First-principles data

Within PBE+U, Rb3YV2O8 in P-3m1 is found to have an atomic volume of 18.4 Å3/atom. Within HSE06, CdCsI3 in Pm-3m is found to have a theoretical minimum direct energy gap of 0.972 eV. Within RPBE, HfFeGe in P-62m is found to have a near-Fermi-level density of states (DOS, window half-width ≈ 0.2 eV) of 0.565 states/eV per atom. Within PBEsol, CSi3 in P-4m2 is found to have a Fermi-level density of states of 0.140 states/eV per atom. Within PBE, ScLiO2 in P6_3/mmc is found to have a me* of 0.57 mₑ. Within LDA, ordered Ge0.5Si0.5S2 in P-4m2 is found to have a bulk elastic modulus of 39 GPa. Within HSE06@PBE, GeCO4 in C2 is found to have a theoretical minimum direct energy gap of 6.005 eV. Within MACE-MPA-0 (machine-learned potential), PbNi2O3 in Cmmm (remark: doubtful: it relaxed to a cell whose proportions differ from the given one's by over 8%) is found to have an atomic volume of 14.7 Å3/atom.